crystal; case; theory; remark; result
an O vacancy with added 2 H near the interface of SiO2 on the polar faces of 4H-SiC; 0.7 Å into the amorphous SiO2 from interface 2, the C face, (000-1), of 4H-SiC against SiO2; hybrid DFT (HSE06); "one site in one model; one charge is only metastable; the passivant doesn't stay bonded at the defect; its depth differs with its charge; this method missed its lab check"; "transition level above valence band of 4H-SiC (+2/0) -0.59 eV; transition level above valence band of 4H-SiC (+1/0) -2.85 eV"
near-interface hydrogen interstitial in Al2O3/4H-SiC(0001); interface 2, Al2O3 against the C face ((000-1)) of 4H-SiC, 5.1 Å into the 4H-SiC, bonded to 1 C and 1 Si when charged +1, to 3 Si when charged -1; TASK; "one site in one model; the same calculation in HSE06 missed its lab check"; transition level above valence band of 4H-SiC (+1/-1) 1.43 eV